Calculated properties

Task: estimate the DFT (PBE) result for the (11-20) surface of NiSi2 [P-3m1] (7.1 Å film) (remark: doubtful).
Answer: density of states within about 0.2 eV of the Fermi level 0.327 states/eV per atom